Simulation summary

When Na₂TlNpS₄ (space group P2/m) is calculated with r2SCAN, the energy above the hull (EAH) is 96 meV per atom, the E_coh per atom is 3.85 eV per atom, the crystallographic density Dx is 5.24 g/cc and the formation enthalpy with spin-orbit coupling is -1.285 eV per atom.